DFT-r2SCAN gives KB3S5 (space group P1, triclinic) a volume of 20.9 Å³/atom.

PET-OMat-S (machine-learned potential) gives VTaNbC3 (space group Imm2) a volume of 10.7 Å³/atom.